Calculated properties

Ca2GeP2 (Cmc21), (100) surface, 7.6 Å film; GGA-PBEsol; calculated band gap E$_g$ 0.58 eV
FeCo4Ni7 (P-1), (001) surface, 18.0 Å film; r2SCAN meta-GGA; calculated band gap E$_g$ 0.00 eV